α-GeTe (R3m) by r²SCAN+D4 => net magnetization 0.00 μ_B/atom
Al2Li3SbTe2Br2 (I-4m2, No. 119) by r²SCAN+rVV10 => net magnetization 0.00 μ_B/atom
TaGaIn3Ni8Te8(10-12) (P6_3/mmc, No. 194), ISPIN = 1 by r²SCAN+rVV10 => γ_surf 0.80 J/m²
Li2O2 (dilithium peroxide) (P-62m, No. 189) by r2SCAN => stabilisation energy of the self-trapped hole relative to the delocalised hole 0.84 eV, STH level depth 2.64 eV
Sc2GeO5 (C2/c, No. 15) by HSE06 (on a learned potential's structures, which DFT didn't relax again where its forces were small, with any size correction from that potential's own relaxations, and in HSE06's lattice) => copper interstitial migration energy along the most favorable pathway (HSE06) 0.96 eV
P2O5 (C2/c) by r2SCAN => density ρ 3.56 g/cm^3, signed distance to the hull of all other phases (positive above) 62 meV/atom, cohesive energy per atom 5.05 eV/atom [experiment: P4O10 (phase not stated): density 2300 kg/m³ (298 K), cohesive energy 6734.3 kJ/mol, or 4.9855 eV per atom (298 K)]
intermetallic Ca3Pd15Bi2 (P-6m2, No. 187) by r2SCAN => net magnetization 0.00 μ_B/atom
potassium magnesium arsenide KMg4As3 (P4/mmm, No. 123) by the study of doping limits (r²SCAN, against HSE06's band edges) => p-type pinning level E_pin − E_VBM 0.23 eV, E_CBM − E_pin for n-type doping -0.43 eV